1. ordered GaSe$_{0.75}$S$_{0.25}$ in Pm: r2SCAN+D3(BJ) ΔE relative to the Cm ordered structure (39% unlike pairs) 0.226 meV/atom